| Compound | Symmetry | System | Theory | Result | experimental value |
|---|---|---|---|---|---|
| Ni2CuAl3 | P3m1 | on the lattice of Ni2AgAl3 | HSE06 | density of states within about 0.2 eV of the Fermi energy 0.290 states/eV per atom | - |
| GaBiO4 | Cmmm | - | SCAN+rVV10 | computed VBM–CBM gap 0.00 eV | - |
| Pb2P2O7 | C2/m | - | LDA | average electron effective mass 0.67 m0 | - |
| V5Cr3 | P4/mmm | +1% uniaxial strain parallel to [110] | PBEsol | computed VBM–CBM gap 0.00 eV | - |
| chalcopyrite AgGaS2 | I-42d | - | r2SCAN | threshold energy for strong absorption (10 per micrometer) 2.958 eV; reflectance at 589 nm 22.22 %; refractive index at a wavelength of 589 nm 2.775; k (589 nm) 0.142; refractive index at a wavelength of 193 nm 2.584; k (193 nm) 1.562 | refractive index 2.32 (chalcopyrite) |
| La2CrCo3P4 | P-4m2 | - | PBEsol | net magnetization 0.23 μ_B/atom | - |
| Pb3Zn2Te5 | Cm | - | r2SCAN | hole eff. mass (directional harmonic avg.) 0.392 m0 | - |
| NbAu | P4/mmm | (001)-plane biaxial strain: +2% | HISS | density of states within about 0.2 eV of the Fermi energy 0.514 states/eV per atom; average Fermi velocity 7.150 10⁵ m/s; strain energy 13.80 meV atom⁻¹; mean in-plane normal stress in the tension-positive convention 6.014 GPa | - |